Computed values

## polar orthorhombic Hf₀.₅Zr₀.₅O₂ (space group Pca2₁), (011) thin film under -1% epitaxial strain, equal biaxial, one Hf₁₆Zr₁₆O₆₄ SQS supercell, single-domain, Cartesian 1 along the longest lattice vector of the polar cell, 3 along +P with fluorite as the zero of polarization
r²SCAN results
remark: not checked against measurements
elastic constant C11: 411 GPa
elastic constant C22: 420 GPa
elastic constant C33: 405 GPa
elastic constant C23: 139 GPa
elastic constant C13: 124 GPa
elastic constant C12: 162 GPa